Computed values

r²SCAN predicts that tetragonal TaRhNiZn (I-4m2) has a cell length a of 3.885 angstrom, a lattice parameter c of 7.248 angstrom, a density ρ of 12.39 g cm⁻³, an avg. NN distance rNN of 2.656 angstrom and a minimum nearest-neighbour distance of 2.656 angstrom.
r2SCAN+rVV10 predicts that the (110) face of tetragonal MgTiCuIn (P4mm) (6.4 Å film) has a vacuum work function of 4.03 eV.
MACE-MPA-0 (machine-learned potential) gives orthorhombic Li3AgBi4Zr2O8Se4 (C222) a frequency of the highest optical mode at Γ in the computed cell of 589.2 cm-1.
r²SCAN gives a (110) film of TiMnIrZn (about 8 Å thick, with Hf for the outermost Ti) a density of electronic states g(E) within roughly 0.2 eV on either side of the Fermi level of 0.413 states/eV per atom, a spin polarization near EF of 8.42 % and a highest spin moment of any atom of 3.645 Bohr magnetons.
HSE gives the (001) face of orthorhombic Ba2SeTe (Pmmn) (9.6 Å film) an electron affinity (EA) of 2.33 eV.
optB88-vdW predicts that the (101) face of tetragonal Sc5Ru4Rh (P4/mmm) (9.3 Å film) has a density of electronic states g(E) within roughly 0.2 eV on either side of the Fermi level of 0.916 states/eV per atom.
HSEsol predicts that rhombohedral TaNb5C3 (R3) (remark: doubtful: the average over energy may be far from the value at the Fermi level itself, and can even change the other way) has a density of electronic states g(E) within roughly 0.4 eV on either side of the Fermi level of 0.264 states/eV per atom.
DFT-LDA predicts that W2S2TeSe (Imm2) (remark: doubtful: it includes the strain energy of another functional's geometry) has an enthalpy of formation of -0.61 eV atom⁻¹.
MACE-MPA-0 (machine-learned potential) predicts that monoclinic MgCdTeSe (Cc) has a mean atomic volume of 31.9 Å³ per atom.
HSE gives tellurium-site antimony (Sb_Te) in cubic CsRbHgTe (F-43m) (1 in 8) (remark: doubtful: it includes the strain energy of another functional's geometry) an energy of substitution of 2.39 eV.
r²SCAN gives a neutral thallium vacancy (V_Tl) in rhombohedral Na2LiTlCl6 (R3) (40-atom cell) a M_tot per cell of 3 Bohr magnetons and a highest spin moment of any atom of 0.438 Bohr magnetons.
HSE06+D3(BJ) predicts that a neutral selenium-on-sulfur antisite (Se_S) in orthorhombic NbMoSSe3 (Pmm2) (24-atom cell) has a density of electronic states g(E) within roughly 0.4 eV on either side of the Fermi level of 0.294 states/eV per atom.
r2SCAN+SOC predicts that silicon-site bismuth (Bi_Si) in triclinic Pd13Si2 (P-1) (1 in 4) has a density of electronic states g(E) within roughly 0.4 eV on either side of the Fermi level of 0.814 states/eV per atom.
r2SCAN+SOC predicts that tellurium-site sulfur (S_Te) (site 3 of 3) in monoclinic Y8Sb3Te4 (C2/m) (1 in 8) (remark: doubtful: it includes the strain energy of another functional's geometry) has an energy of substitution of -1.29 eV.
DFT-LDA gives a neutral silicon vacancy (V_Si) (site 1 of 2) in tetragonal Ge7Si3 (I-4m2) (50-atom cell) (remark: doubtful) a M_tot per cell of 0.230 Bohr magnetons and a highest spin moment of any atom of 0.032 Bohr magnetons.
GGA-PBEsol gives MoWFe6Si4 (I4/mmm) a spectral reflectance at 589 nm of 56.39 % and a RI at 193 nm of 2.354.